Calculated properties

r2SCAN+U run on CoTiAs₂O₆ in I4̄2d finished: elastic bulk modulus = 61 GPa, shear modulus G = 29 GPa, elastic modulus = 76 GPa
r2SCAN+U+rVV10 run on LiFe₂OCl₅ in Cm finished: heat of formation = -1.32 eV/atom